{"formula": "dissociation of adsorbed CCN into adsorbed C2 and N on the Al/Ni-terminated NiAl(110) surface", "xc": "r²SCAN+rVV10//rev-vdW-DF2", "remark": "the same calculation in rev-vdW-DF2 missed its lab check", "intrinsic activation energy of the surface step, from the adsorbed reactant [eV]": 1.76}
{"formula": "the reaction CHC* → CH* + C* on Ir(211)", "xc": "rev-vdW-DF2", "remark": "this method missed its lab check", "intrinsic activation energy of the surface step, from the adsorbed reactant [eV]": 1.35}
{"formula": "bond cleavage in adsorbed Mo(OH)Cl4 yielding MoOCl4* + H* on the Mo/Si termination of tetragonal MoSi2(110)", "xc": "RPBE//rev-vdW-DF2", "intrinsic activation energy of the surface step, from the adsorbed reactant [eV]": 1.34}
{"formula": "*BH2Cl → *BHCl + *H over Ru(0001)", "xc": "RPBE//rev-vdW-DF2", "intrinsic activation energy of the surface step, from the adsorbed reactant [eV]": 0.19, "energy of the activated complex relative to the reactant in the gas phase [eV]": -1.59}
{"formula": "SiCl3F* dissociation to SiCl2F* + Cl* on Si-terminated PtSi(011) (cell axes ordered b < a < c)", "xc": "RPBE//rev-vdW-DF2", "remark": "the reactant is unbound in this method, so this means little", "intrinsic activation energy of the surface step, from the adsorbed reactant [eV]": 0.66}
{"formula": "the reaction CH3CCCCH* → CH2CCCCH* + H* on Mo(110)", "xc": "r²SCAN+rVV10//rev-vdW-DF2", "remark": "the same calculation in rev-vdW-DF2 missed its lab check", "intrinsic activation energy of the surface step, from the adsorbed reactant [eV]": 0.64, "energy of the activated complex relative to the reactant in the gas phase [eV]": -5.50}
{"formula": "breakdown of Rh(CH2CHCH2)2 already adsorbed on rhodium (111) into Rh(CH2CHCH2)* and CH2CHCH2*", "xc": "RPBE//rev-vdW-DF2", "intrinsic activation energy of the surface step, from the adsorbed reactant [eV]": 0.25}
{"formula": "the reaction AlH(CH3)F* → Al(CH3)F* + H* on Al-terminated γ-TiAl(110)", "xc": "RPBE//rev-vdW-DF2", "intrinsic activation energy of the surface step, from the adsorbed reactant [eV]": 0.02, "energy of the activated complex relative to the reactant in the gas phase [eV]": -1.23}